Simulation summary

CsAlCl4 (Pnma), neutral Cl vacancy (site 1 of 3), 24-atom cell | DD-RSH-CAM | calculated energy gap between occupied and unoccupied states: 4.552 eV | M_tot per cell: 1 Bohr magnetons | largest on-site spin moment: 0.251 Bohr magnetons
AgInSe2 (R-3m), V substituting for Ag, 1 in 7 | HSE06 (remark: doubtful: the moment doesn't fit the electron count, so bands are partly filled on this k-mesh) | calculated energy gap between occupied and unoccupied states: 0.000 eV | M_tot per cell: 3 Bohr magnetons | largest on-site spin moment: 2.748 Bohr magnetons
Ta3Nb3AsP5 (P1), neutral Ta vacancy (V_Ta) (next to 2 As and 4 P), 48-atom supercell | HSE06 | calculated energy gap between occupied and unoccupied states: 0.000 eV
SnGe7Se7Te (Pmm2), neutral Se interstitial, 32-atom cell | PBEsol | calculated energy gap between occupied and unoccupied states: 0.000 eV
TaTe3 (P21/m), neutral Te vacancy (site 5 of 6), 32-atom cell | r²SCAN+D3(BJ)-ATM (remark: doubtful: the moment doesn't fit the electron count, so bands are partly filled on this k-mesh) | calculated energy gap between occupied and unoccupied states: 0.000 eV
Ba4AgAuO6 (Cmcm), substitutional P impurity at the O site (P_O) (site 3 of 3), substituted fraction x = 1/12 | DD-RSH-CAM | calculated energy gap between occupied and unoccupied states: 0.000 eV
In5Ga2P4As3 (Cm), neutral In vacancy (V_In) (site 2 of 5), 42-atom supercell | PBEsol | calculated energy gap between occupied and unoccupied states: 0.000 eV
TiSnS4 (P3m1), neutral native S interstitial (S_i), 36-atom supercell | rev-vdW-DF2 | calculated energy gap between occupied and unoccupied states: 0.060 eV
SnGe2C (P-6m2), neutral Ge vacancy (V_Ge) (next to 4 Ge), 32-atom supercell | PBEsol | calculated energy gap between occupied and unoccupied states: 0.000 eV
CsKZnSn (P21/m) | PBEsol | calculated energy gap between occupied and unoccupied states: 0.186 eV
RbPb2Br5 (Fmmm), substitutional Ga impurity at the Pb site (Ga_Pb), substituted fraction x = 1/8 | B3PW91 | calculated energy gap between occupied and unoccupied states: 1.929 eV | M_tot per cell: 1 Bohr magnetons | largest on-site spin moment: 0.371 Bohr magnetons
In2AlP2As (P3m1), substitutional Ru impurity at the In site (Ru_In) (site 1 of 4), substituted fraction x = 1/16 | HISS | calculated energy gap between occupied and unoccupied states: 0.000 eV